Computed values

formula & system & functional & remark & result \\
\hline
HfBr4 adsorbed on bare Ru(0001) & coverage 0.99 per nm², intact & r2SCAN+rVV10 & - & shortest adsorbate–surface Hf–Ru distance 2.53 Å; shortest adsorbate–surface Br–Ru distance 2.66 Å; largest-magnitude change in Br-Hf bond length on adsorption (signed) 0.383 Å \\
NH$_2$-terminated α-cristobalite SiO$_2$(101) (4.9 NH$_2$/nm²) & band of the wag of CH2 bonded to C and N (mixed with the umbrella of CH3 bonded to C; 3 modes per cell) at the reacting site after the step N-H* + Hf(NEtMe)4 → N-Hf(NEtMe)3* + HNEtMe, 1.6 nm² cell & PBEsol & such values missed their lab check in r2SCAN+rVV10; one of several forms of this termination; the product may have lower forms & intensity-weighted mean harmonic frequency 1306 cm⁻¹ \\